## Sc7Ga2Te2 (space group Imm2)
r2SCAN+rVV10 results
density: 4.75 g/cm³
energy above competing phases: 20 meV/atom
cohesive energy: 4.50 eV/atom
states at Fermi level: 0.59 per eV per atom

## SrRhBi (space group P21/c)
r2SCAN meta-GGA results
density: 7.99 g/cm³
energy above competing phases: 46 meV/atom
cohesive energy: 3.80 eV/atom
states at Fermi level: 0.26 per eV per atom

## Sr3MgGeN4 (space group Pnna)
r2SCAN meta-GGA results
density: 4.68 g/cm³
energy above competing phases: -23 meV/atom
cohesive energy: 4.20 eV/atom

## Ag2HgSnTe4 (space group I-42m)
r2SCAN+rVV10 results
density: 6.50 g/cm³
energy above competing phases: 18 meV/atom
cohesive energy: 2.69 eV/atom
states at Fermi level: 0.01 per eV per atom

## Zr2GeSi3 (space group Pmmn)
r2SCAN meta-GGA results
density: 5.49 g/cm³
energy above competing phases: 21 meV/atom
cohesive energy: 5.51 eV/atom
states at Fermi level: 0.21 per eV per atom

## NiAuIn4 (space group P4/mmm)
r2SCAN meta-GGA results
density: 9.22 g/cm³
energy above competing phases: 2 meV/atom
cohesive energy: 3.20 eV/atom
states at Fermi level: 0.35 per eV per atom

## AgCd2AlTe4 (space group I-42m)
r2SCAN meta-GGA results
density: 5.48 g/cm³
energy above competing phases: 1 meV/atom
cohesive energy: 2.71 eV/atom

## Y8C3N (space group R-3m)
r2SCAN+rVV10 results
density: 4.72 g/cm³
energy above competing phases: 12 meV/atom
cohesive energy: 5.87 eV/atom
states at Fermi level: 0.49 per eV per atom

## La2Pd21P6 (space group Fm-3m)
r2SCAN meta-GGA results
density: 9.87 g/cm³
energy above competing phases: -32 meV/atom
cohesive energy: 4.62 eV/atom
states at Fermi level: 0.28 per eV per atom

## Mn2ZnN (space group Cmcm)
r2SCAN meta-GGA results
density: 6.69 g/cm³
energy above competing phases: 16 meV/atom
cohesive energy: 3.57 eV/atom
states at Fermi level: 0.30 per eV per atom

## AcIrI (space group P4/nmm)
rev-vdW-DF2 results
density: 9.69 g/cm³
energy above competing phases: 268 meV/atom
states at Fermi level: 0.49 per eV per atom

## Tl3VSe4 (space group I-43m)
r2SCAN+rVV10 results
density: 7.05 g/cm³
energy above competing phases: -47 meV/atom
cohesive energy: 3.48 eV/atom

## ZrNb2C2 (space group Immm)
r2SCAN meta-GGA results
density: 7.06 g/cm³
energy above competing phases: 13 meV/atom
cohesive energy: 7.49 eV/atom
states at Fermi level: 0.29 per eV per atom

## Sr3In3Ga2 (space group Cmcm)
r2SCAN meta-GGA results
density: 5.38 g/cm³
energy above competing phases: 28 meV/atom
cohesive energy: 2.85 eV/atom
states at Fermi level: 0.25 per eV per atom

## TiTeS (space group P3m1)
r2SCAN+rVV10 results
density: 4.90 g/cm³
energy above competing phases: 15 meV/atom
cohesive energy: 4.69 eV/atom
states at Fermi level: 0.33 per eV per atom

## BiSbSeBr (space group R-3m)
r2SCAN meta-GGA results
density: 5.89 g/cm³
energy above competing phases: 11 meV/atom
cohesive energy: 2.63 eV/atom